First-principles data

[PBEsol ΔSCF on r²SCAN+rVV10 geometries] F-terminated Si(100)-(2×1) (one F per dimer atom), surface Si atom (bonded to F and 3 Si, and to O of the adsorbate; 1.4 Å below the adsorbate-free surface's top heavy atom) beside intact adsorbed AlMe2(OiPr), adsorbate coverage of 0.85 per nm² (remark: its lab check passed, but had no case like this; at best metastable, as a reacted form is lower): Si 2p3/2 binding energy (referenced to the vacuum level of the adsorbate-free surface, calibrated to one measured line) = 107.09 eV, Si 2p3/2 binding energy shift relative to the substrate peak = 1.45 eV
[RPBE ΔSCF on r²SCAN+rVV10 geometries] adsorbate-free W(110), C atom (bonded to 3 H and Al, and to W of the surface; one of 3 alike) of intact adsorbed AlMe3, adsorbate coverage of 0.88 per nm² (remark: its lab check passed, but had no case like this; at best metastable, as a reacted form is lower): C 1s core-level binding energy relative to EF (calibrated against one experimental peak) = 283.44 eV